Simulation summary

According to PBEsol ΔSCF on r²SCAN+rVV10 geometries, a C atom (in a molecule with no bond to the surface; bonded to 2 H, N and C; one of 3 alike) of intact adsorbed NEt3 on α-cristobalite SiO2(101) with 4.9 single silanols per nm² (coverage 0.61 per nm²) (remark: not checked against measurements) has a core-level C 1s binding-energy shift (relative to C bonded to 2 H, N and C in gaseous NEt3) of 0.42 eV.